At the r²SCAN+rVV10 level, perovskite (SrTiO3)_8 containing 1 Sr-site La and 1 O-site N (lowest-energy config. found, stress = 0, SG P1, pseudocubic a ≤ b ≤ c) (remark: not checked against measurements; functionals disagree on whether it's polar; omits the quantum motion that keeps real SrTiO3 non-polar; includes local shifts around the defects) shows a mean polar displacement of Ti along a of 0.016 Å, a mean polar displacement of Ti along b of 0.025 Å and a mean polar displacement of Ti along c of 0.034 Å.

At the BEEF-vdW on rescaled rev-vdW-DF2 geometries level, the P_Mo defect 2.4 Å beneath the Si-terminated (110) surface of Mo3Si (remark: the same calculation in rev-vdW-DF2 missed its lab check on pure metals) shows a substitution energy (P taken from gaseous PH3 minus 3/2 H2, Mo returned to solid Mo) of 0.83 eV and a segregation energy (from the like site 4.1 Å deep, negative if this site is favored) of -0.03 eV.

According to HSE06 on r²SCAN geometries, an O atom (bonded to 4 In; 3.77 Å from the defect) at interstitial H (charge -1; as H on metal; nearest metals In at 1.9 Å, In at 2.0 Å, In at 2.2 Å, Zn at 2.9 Å and Ga at 3.2 Å) in amorphous mixed oxide of indium, gallium and zinc in the atomic proportions 2:2:1 (remark: such values missed their lab check; a learned potential made the glass; usually not the lowest form at this charge) has a quadrupole coupling C_Q of ¹⁷O of -2.19 MHz.

At the HSE06 on r²SCAN geometries level, an O atom (bonded to 3 In and 1 Ga; 3.12 Å from the defect) at interstitial H (charge -1; as a hydroxyl; nearest metals In at 2.5 Å, In at 2.6 Å, In at 2.7 Å, Zn at 2.8 Å and In at 2.8 Å) in amorphous In-Ga-Zn oxide (In:Ga:Zn = 3:1:1) (remark: such values missed their lab check; a learned potential made the glass; metals trap two of the electrons, and in HSE06 such forms are almost never as stable as charge +1; includes a lasting rearrangement of the glass) shows a quadrupole coupling C_Q of ¹⁷O of 2.15 MHz.